- monoclinic Zr2IrPdNi4Si8 [Pm]: SCAN (remark: doubtful: it includes the strain energy of another functional's geometry) mixing energy relative to ZrPdNi2Si4 and ZrIrNi2Si4 in the Pm structure -13.53 meV/atom
- cubic YB6 (yttrium hexaboride) [Pm-3m], neutral B self-interstitial (B_i), 28-atom supercell: DFT (PBEsol) electronic DOS in a window of about ±0.4 eV centered on the Fermi energy 0.102 states/eV per atom
- cubic antiperovskite Na3OCl, S substituting for Cl (S_Cl), 1 out of 8: DFT (PBEsol) substitution energy 2.49 eV
- monoclinic Sc3InAlGaN6 [Cm]: MACE-MPA-0 (machine-learned potential) Hill shear modulus 111.9 GPa, Hill-averaged Young's modulus 282.1 GPa, maximum zone-centre vibrational frequency of the computational cell 624.3 cm⁻¹, Voigt-Reuss-Hill Poisson ratio ν_VRH 0.261, longitudinal sound velocity vl (polycrystalline) 7.967 km s⁻¹, S-wave velocity of the polycrystalline material 4.533 km s⁻¹
- tetragonal ordered HgS0.8Te0.2 [I-4m2], As substituting for S (As_S) (site 2 of 2), x_As = 12.5%: r2SCAN meta-GGA lattice parameter a 4.282 Å, c 30.70 Å, mean distance between the dopant and its 4 nearest neighbours 2.555 Å, change in average atomic volume 0.833 %
- MoReS4 [Cm], sheet, 1 layer: PBE+D3(BJ) cleavage energy Ecl 0.58 J m⁻²
- orthorhombic AlGa2N3 [Cmc21]: WC V/N 11.2 Å³/atom
- Na4SiGeS4O2 [Cm]: SevenNet-l3i5 (machine-learned potential) V/N 21.3 Å³/atom
- rhombohedral PbGeSTe [R3m], Bi substituting for Pb (Bi_Pb), 1 out of 7: SCAN (remark: doubtful: it includes the strain energy of another functional's geometry) substitution energy 1.52 eV
- tetragonal tungsten disilicide [I4/mmm], Ge substituting for Si (Ge_Si), 1 out of 18: DFT (PBEsol) electronic DOS in a window of about ±0.4 eV centered on the Fermi energy 0.145 states/eV per atom
- monoclinic In3Se2S [Cm], ultrathin sheet, 2 layers thick: vdW-DF-cx (remark: doubtful) conduction band minimum below the vacuum level 4.66 eV
- periclase (magnesium oxide), (110)-oriented surface, 6.0 Å thick film: r2SCAN meta-GGA surface formation energy 2.43 J m⁻²; vs measured: MgO (Fm-3m): mean surface energy 1.15 J/m² (surface enthalpy, heat of solution)
- orthorhombic In2AlAs3 [Imm2], (100)-oriented surface, 8.4 Å thick film: PBE+D3(BJ) conduction band minimum below the vacuum level 3.89 eV
- 1T-titanium diselenide, neutral Li in an interstitial position (Li_i), (0001) biaxial strain ε = -3.6%, 27-atom cell, Ti-rich limit: MACE-MPA-0 (machine-learned potential) (remark: doubtful: it includes the strain energy of another functional's geometry) E_f -1.34 eV
- orthorhombic TiGeSi [F222], (110)-oriented surface, 8.4 Å thick film: DFT (PBEsol) ⟨dNN⟩ 2.528 Å, slab thickness between the outermost nuclei 7.487 Å, shortest interatomic distance 2.485 Å
- trigonal In6As3SbP2 [P31m]: DFT (PBEsol) V/N 28.1 Å³/atom
- orthorhombic CsTlPb2Br6 [Pmn21]: revPBE (remark: doubtful) orientationally averaged effective hole mass (harmonic average) 2.623 m_e
- trigonal Ag5Pb2O6 [P-31m]: LAK electronic DOS in a window of about ±0.4 eV centered on the Fermi energy 0.103 states/eV per atom
- monoclinic PtPdGeSi [P21/m], (010)-oriented surface, 5.4 Å thick film: r2SCAN meta-GGA electronic DOS in a window of about ±0.2 eV centered on the Fermi energy 0.450 states/eV per atom
- trigonal HfZr2N3 [P-3m1]: r²SCAN+SOC electronic DOS in a window of about ±0.2 eV centered on the Fermi energy 0.298 states/eV per atom
- orthorhombic Ca2PdCd [Amm2]: DFT (PBE) frequency of the lowest Γ-point optical mode (negative values denote imaginary frequencies) 71.48 cm⁻¹
- orthorhombic Mg3PAs [Pmm2], neutral As on the P site (As_P), 30-atom supercell: HSE06@PBE computed largest spacing between adjacent energy levels near the Fermi level 1.926 eV, computed energy gap between occupied and unoccupied states 1.926 eV
- In4Ga3BAl2Sb10 [C2]: PET-OMat-S (machine-learned potential) Hill shear modulus 24.08 GPa, Hill-averaged Young's modulus 61.16 GPa, maximum zone-centre vibrational frequency of the computational cell 442.7 cm⁻¹, mixing energy relative to In2Ga2AlSb5 and In2B2AlSb5 in the C2221 structure 1.230 meV/atom, Voigt-Reuss-Hill Poisson ratio ν_VRH 0.270, empirical-model Hv 3.637 GPa
- tetragonal PdZnAl4 [I422], Cd substituting for Zn (Cd_Zn), 1 out of 4: PET-MAD-S 1.6 (machine-learned potential) substitution energy 1.09 eV